Calculated properties

DFT-r2SCAN gives Na2Ti3O6 (space group C2/m, No. 12) a density of 3.76 g/cc, an energy relative to competing phases of 18 meV/atom, a cohesive energy (E_coh) of 5.92 eV/atom and a density of states at the Fermi level of 0.34 per eV per atom.

Experiment gives MnFe2O4 (jacobsite, Fd-3m) a density of 5.1 g/cm³. r²SCAN+U gives MnFe2O4 (space group I-42d, No. 122) a density of 4.25 g/cc and an energy relative to competing phases of 97 meV/atom.